First-principles data

HSE06 hybrid DFT run on trigonal potassium ruthenium hydride K2RuH6 (space group P-3m1, #164) finished: onset energy of strong light absorption (abs. coeff. 10/μm) = 2.715 eV, reflectance (589 nm) = 17.18 %, n at 589 nm = 2.416, k (589 nm) = 0.006, n at 193 nm = 2.547, k (193 nm) = 0.775
WC run on tetragonal ordered HgS0.25Se0.5Te0.25 (space group P4mm, #99) (remark: doubtful: it includes the strain energy of another functional's geometry) finished: ΔHf = -0.1 eV/atom